Q: What does r2SCAN+rVV10 give for La4CuP4O (space group #12)?
A: The crystal density is 5.42 g/cm³, the energy relative to competing phases is 103 meV/atom, the cohesive energy per atom is 5.61 eV atom⁻¹ and the electronic density of states at the Fermi level N(E_F) is 0.19 per eV per atom.

Task: estimate the r2SCAN+U+rVV10 result for Tl3MnO4 (space group P63).
Answer: crystal density 7.93 g/cm³

Q: What does DFT-r2SCAN give for CuInO (space group P-3)?
A: The crystal density is 7.93 g/cm³, the energy relative to competing phases is 109 meV/atom, the cohesive energy per atom is 3.98 eV atom⁻¹ and the electronic density of states at the Fermi level N(E_F) is 0.14 per eV per atom.

Task: estimate the DFT-r2SCAN result for Mn3Pd (space group #59).
Answer: crystal density 7.65 g/cm³, energy relative to competing phases -13 meV/atom, cohesive energy per atom 3.73 eV atom⁻¹ and electronic density of states at the Fermi level N(E_F) 0.32 per eV per atom

Q: What does r2SCAN+rVV10 give for Zn2GaSbN4 (space group #14)?
A: The crystal density is 6.14 g/cm³, the energy relative to competing phases is 53 meV/atom and the cohesive energy per atom is 3.72 eV atom⁻¹.

Q: What does DFT-r2SCAN give for CaNiMn4N4 (space group #11)?
A: The crystal density is 5.30 g/cm³, the energy relative to competing phases is 139 meV/atom, the cohesive energy per atom is 4.42 eV atom⁻¹ and the electronic density of states at the Fermi level N(E_F) is 0.40 per eV per atom.

Task: estimate the r2SCAN+rVV10 result for CuZrSbO5 (space group #14).
Answer: crystal density 6.41 g/cm³, energy relative to competing phases 87 meV/atom and cohesive energy per atom 5.53 eV atom⁻¹

Q: What does r2SCAN+rVV10 give for LiY2TaS6 (space group P21/c) (no spin)?
A: The crystal density is 4.78 g/cm³ and the cohesive energy per atom is 5.54 eV atom⁻¹.

Q: What does r2SCAN+rVV10 give for In3P2 (space group #36)?
A: The crystal density is 5.22 g/cm³, the energy relative to competing phases is 17 meV/atom, the cohesive energy per atom is 3.27 eV atom⁻¹ and the electronic density of states at the Fermi level N(E_F) is 0.10 per eV per atom.

As measured, WB (tetragonal, I41/amd) has a density of 15.5 g/cm³ and a cohesive energy of 7.73 eV per atom (atomization energy from thermochemical data at 298 K).
Q: What does DFT-r2SCAN give for WB (space group #141)?
A: The crystal density is 11.10 g/cm³, the cohesive energy per atom is 6.24 eV atom⁻¹ and the electronic density of states at the Fermi level N(E_F) is 0.47 per eV per atom.

Task: estimate the r2SCAN+rVV10 result for HgBeSe2 (space group #84).
Answer: crystal density 5.68 g/cm³, energy relative to competing phases 112 meV/atom and cohesive energy per atom 2.99 eV atom⁻¹

Q: What does r2SCAN+U give for CuBeO2 (space group #115)?
A: The crystal density is 4.98 g/cm³ and the energy relative to competing phases is 31 meV/atom.

Q: What does r2SCAN+rVV10 give for VSI (space group P21/m)?
A: The crystal density is 4.54 g/cm³, the energy relative to competing phases is 32 meV/atom and the cohesive energy per atom is 4.13 eV atom⁻¹.

Task: estimate the DFT-r2SCAN result for BaLaCuF7 (space group #1).
Answer: crystal density 5.43 g/cm³ and cohesive energy per atom 5.18 eV atom⁻¹

Task: estimate the r2SCAN+rVV10 result for Mo4N3 (space group Imm2).
Answer: crystal density 9.10 g/cm³, cohesive energy per atom 5.80 eV atom⁻¹ and electronic density of states at the Fermi level N(E_F) 0.626 per eV per atom

Experimentally, Li3MnN2 (cubic, CaF2-type superstructure) has a density of 3.07 g/cm³ (X-ray diffraction).
Q: What does DFT-r2SCAN give for Li3MnN2 (space group Ibam)?
A: The crystal density is 3.12 g/cm³, the energy relative to competing phases is 44 meV/atom, the cohesive energy per atom is 3.53 eV atom⁻¹ and the electronic density of states at the Fermi level N(E_F) is 0.06 per eV per atom.

Task: estimate the DFT-r2SCAN result for CrFe3NiAl5 (space group #99).
Answer: crystal density 5.51 g/cm³, energy relative to competing phases 53 meV/atom, cohesive energy per atom 4.29 eV atom⁻¹ and electronic density of states at the Fermi level N(E_F) 0.37 per eV per atom

Q: What does DFT-r2SCAN give for HfNbSi2 (space group #139)?
A: The crystal density is 8.01 g/cm³, the energy relative to competing phases is 268 meV/atom, the cohesive energy per atom is 6.06 eV atom⁻¹ and the electronic density of states at the Fermi level N(E_F) is 0.36 per eV per atom.

Q: What does r2SCAN+rVV10 give for RuRhInSb4 (space group #14)?
A: The crystal density is 8.42 g/cm³, the energy relative to competing phases is 41 meV/atom, the cohesive energy per atom is 4.09 eV atom⁻¹ and the electronic density of states at the Fermi level N(E_F) is 0.14 per eV per atom.

Task: estimate the r2SCAN+U result for Mn13O16(PO4)2 (space group #24).
Answer: crystal density 4.62 g/cm³ and energy relative to competing phases 21 meV/atom

Q: What does DFT-r2SCAN give for La2Sn2Te (space group #38)?
A: The crystal density is 6.65 g/cm³, the energy relative to competing phases is 48 meV/atom, the cohesive energy per atom is 4.48 eV atom⁻¹ and the electronic density of states at the Fermi level N(E_F) is 0.57 per eV per atom.

Task: estimate the vdW-DF-cx result for Sb2TeSe2 (space group #166).
Answer: crystal density 6.23 g/cm³ and energy relative to competing phases 35 meV/atom

Task: estimate the DFT-r2SCAN result for CrHf2N2 (space group #139).
Answer: crystal density 11.88 g/cm³, cohesive energy per atom 6.63 eV atom⁻¹ and electronic density of states at the Fermi level N(E_F) 0.232 per eV per atom

Task: estimate the DFT-PBEsol result for Sc6CoSb2 (space group P-62m).
Answer: crystal density 5.02 g/cm³, energy relative to competing phases 16 meV/atom and electronic density of states at the Fermi level N(E_F) 1.30 per eV per atom

Task: estimate the r2SCAN+rVV10 result for NiTiTe4 (space group #164).
Answer: crystal density 6.77 g/cm³, energy relative to competing phases 14 meV/atom, cohesive energy per atom 3.83 eV atom⁻¹ and electronic density of states at the Fermi level N(E_F) 0.43 per eV per atom

Q: What does DFT-r2SCAN give for Ni4Si3 (space group #220)?
A: The crystal density is 6.44 g/cm³, the energy relative to competing phases is 202 meV/atom, the cohesive energy per atom is 4.96 eV atom⁻¹ and the electronic density of states at the Fermi level N(E_F) is 0.45 per eV per atom.

Task: estimate the DFT-r2SCAN result for Ti2MoN4 (space group #8).
Answer: crystal density 5.82 g/cm³, cohesive energy per atom 6.19 eV atom⁻¹ and electronic density of states at the Fermi level N(E_F) 0.22 per eV per atom

Q: What does DFT-r2SCAN give for Ag4MoO4 (space group #13) (NSP calculation)?
A: The crystal density is 7.82 g/cm³, the cohesive energy per atom is 4.16 eV atom⁻¹ and the electronic density of states at the Fermi level N(E_F) is 0.082 per eV per atom.

Task: estimate the DFT-r2SCAN result for GaSiP (space group Imm2) (no spin).
Answer: crystal density 3.53 g/cm³ and cohesive energy per atom 3.94 eV atom⁻¹

Task: estimate the r2SCAN+U+rVV10 result for GaV2O4 (space group #13).
Answer: crystal density 5.26 g/cm³

Q: What does r2SCAN+rVV10 give for HgGeMoBr6 (space group #2)?
A: The crystal density is 4.86 g/cm³, the energy relative to competing phases is 23 meV/atom and the cohesive energy per atom is 2.82 eV atom⁻¹.

In the lab, Ca2SiO4 (phase not stated) shows a density of 2.97 g/cm³ (293 K, approximate).
Q: What does DFT-r2SCAN give for Ca2SiO4 (space group #19)?
A: The crystal density is 3.26 g/cm³, the energy relative to competing phases is 32 meV/atom and the cohesive energy per atom is 6.18 eV atom⁻¹.